Simulation summary

reaction Rh(acac)(cod)(g) + SiH2Cl2(g) → Rh(SiHCl2)(cod)(g) + Hacac(g), Hacac: acetylacetone (enol), acac: acetylacetonate, cod: 1,5-cyclooctadiene | ωB97X-D3(BJ) (remark: an atom bridges the metal and another atom in the product) | Rh-Si distance (new bond in the first product): 2.24 Å | Rh-Si Mayer bond order (new bond in the first product): 0.90 | Hirshfeld charge on the Rh in the first product: 0.14 e